GGA-PBEsol run on Ga2In4P3As3 (No. 156) finished: a = 4.129 Å, c-axis length = 20.29 Å
GGA-PBEsol run on Ge7C (No. 215), boron on the carbon site, 1 in 4 finished: a = 5.422 Å, average distance from the dopant site to its 4 nearest neighbors = 2.158 Å, relative change in volume per atom = 0.421 %
GGA-PBE run on Al2ZnNi (No. 11) finished: a = 6.268 Å, unit-cell edge length b = 2.899 Å, c-axis length = 6.324 Å, ρ = 5.157 g/cm³, mean distance to the closest neighbouring atom = 2.477 Å, β (conventional cell) = 93.91 degrees
GGA-PBEsol run on AgMg2Sr (No. 123) finished: a = 3.499 Å, c-axis length = 8.292 Å, ρ = 3.993 g/cm³, mean distance to the closest neighbouring atom = 3.052 Å, mean Mg–neighbor distance (5 nearest neighbors) = 2.930 Å
GGA-PBE run on PtMnS4, free-standing 2D crystal finished: a = 3.471 Å, unit-cell edge length b = 5.983 Å, mean distance to the closest neighbouring atom = 2.361 Å, thickness t measured between outermost atomic centres = 2.570 Å, mean S–neighbor distance (3 nearest neighbors) = 2.377 Å
rev-vdW-DF2 run on MoNbTe4 (P-6m2) finished: a = 3.603 Å, c-axis length = 13.80 Å
r²SCAN run on Pt3Pa (No. 194), hafnium on the protactinium site, 1 in 6 finished: a = 5.704 Å, c-axis length = 5.019 Å, average distance from the dopant site to its 12 nearest neighbors = 2.895 Å, relative change in volume per atom = -1.716 %
GGA-PBEsol run on Al6PAs5 (No. 156) finished: a = 3.992 Å, c-axis length = 19.56 Å
GGA-PBEsol run on ordered Si0.0625Ge0.9375 (No. 156) finished: a = 4.002 Å, c-axis length = 26.23 Å
GGA-PBE run on W finished: a = 3.186 Å, ρ = 18.89 g/cm³, mean distance to the closest neighbouring atom = 2.759 Å, mean W–neighbor distance (8 nearest neighbors) = 2.759 Å; vs expt.: a = 3.165 Å (bcc, 298 K), density = 19.35 g/cm³ (cubic, 293 K)
GGA-PBEsol run on BiHg2K2Sb (No. 187) finished: a = 4.885 Å, c-axis length = 10.18 Å
GGA-PBEsol run on tetragonal BaO2, calcium on the barium site, 1 in 8 finished: a = 3.769 Å, c-axis length = 6.660 Å, average distance from the dopant site to its 10 nearest neighbors = 2.620 Å, relative change in volume per atom = -1.587 %
GGA-PBE run on WGeSi (I4mm), Ga substituting for Ge, 1 in 9 finished: a = 3.284 Å, c-axis length = 8.104 Å, average distance from the dopant site to its 10 nearest neighbors = 2.700 Å, relative change in volume per atom = 0.041 %
GGA-PBEsol run on Zn2CdO3 (No. 186) finished: a = 3.325 Å, c-axis length = 16.55 Å
GGA-PBE run on SiO2 (P6322), S substituting for O (site 2 of 2), 1 in 24 finished: a = 5.087 Å, c-axis length = 8.841 Å, average distance from the dopant site to its 2 nearest neighbors = 2.106 Å, relative change in volume per atom = 1.902 %
GGA-PBE run on NbTaK2O6 (No. 225), ruthenium on the tantalum site, 1 in 4 finished: a = 8.030 Å, average distance from the dopant site to its 6 nearest neighbors = 1.991 Å, relative change in volume per atom = -0.897 %
GGA-PBE run on MoTi3N2 (No. 44) finished: a = 4.165 Å, unit-cell edge length b = 4.191 Å, c-axis length = 8.635 Å, ρ = 5.896 g/cm³, mean distance to the closest neighbouring atom = 2.028 Å, minimum atomic pair distance r_min = 1.989 Å
GGA-PBEsol run on ZrOS (No. 198), chlorine on the sulfur site, 1 in 8 finished: a = 5.680 Å, average distance from the dopant site to its 11 nearest neighbors = 2.908 Å, relative change in volume per atom = 0.176 %
GGA-PBE run on rhombohedral NbKO3 finished: a = 5.732 Å, c-axis length = 7.057 Å
GGA-PBE run on Pt3GeSi (No. 63) finished: a = 3.273 Å, unit-cell edge length b = 12.40 Å, c-axis length = 7.811 Å
GGA-PBEsol run on Ba2CuO3 (Immm) finished: a = 3.802 Å, unit-cell edge length b = 4.102 Å, c-axis length = 12.99 Å, ρ = 6.328 g/cm³, mean distance to the closest neighbouring atom = 2.192 Å, minimum atomic pair distance r_min = 1.913 Å
r²SCAN run on ordered AlAs0.75P0.25 (No. 215), lead on the aluminum site, 1 in 16 finished: a = 5.673 Å, average distance from the dopant site to its 4 nearest neighbors = 2.744 Å, relative change in volume per atom = 2.618 %
r²SCAN run on MoN (P63/mmc) finished: a = 2.849 Å, c-axis length = 11.41 Å
r²SCAN run on Al2PAs (Cm) finished: a = 13.06 Å, unit-cell edge length b = 3.942 Å, c-axis length = 11.14 Å
GGA-PBEsol run on In2Ga3Al3N8 (Pm) finished: a = 7.697 Å, unit-cell edge length b = 3.230 Å, c-axis length = 7.721 Å
GGA-PBEsol run on Cu5Ag3O4 (No. 8) finished: a = 6.282 Å, unit-cell edge length b = 5.975 Å, c-axis length = 9.172 Å
r²SCAN run on MgO (Fm-3m) (remark: doubtful) finished: a = 4.204 Å, mean distance to the closest neighbouring atom = 2.102 Å; vs expt.: a = 4.211 Å (periclase, powder, from sulfate calcined at 1200-1500 C, 30 nm crystallites)
r2SCAN+D3(BJ) run on HfSTe (P3m1), I substituting for S, 1 in 9 finished: a = 3.802 Å, c-axis length = 6.545 Å, average distance from the dopant site to its 3 nearest neighbors = 2.956 Å, relative change in volume per atom = 3.566 %
GGA-PBEsol run on In2FeS4 (No. 141) finished: a = 7.423 Å, c-axis length = 10.50 Å
GGA-PBE run on rock salt AgCl (No. 225) finished: a = 5.610 Å; vs expt.: a = 5.547 Å (sodium chloride structure)
GGA-PBE run on ordered InP0.5As0.5 (No. 21), under +1% of biaxial strain in the (110) plane ({100} on the underlying cubic axes) finished: a = 6.000 Å, unit-cell edge length b = 6.137 Å, c-axis length = 6.131 Å
GGA-PBE run on Na3HF2 (No. 12) finished: a = 10.60 Å, unit-cell edge length b = 4.730 Å, c-axis length = 6.699 Å, ρ = 2.252 g/cm³, mean distance to the closest neighbouring atom = 2.351 Å, β (conventional cell) = 108.5 degrees